Simulation summary

compound	symmetry	functional	total magnetic moment per atom [Bohr magnetons per atom]
trigonal PaNaRbBr$_{6}$	No. 163	r2SCAN+rVV10	0.1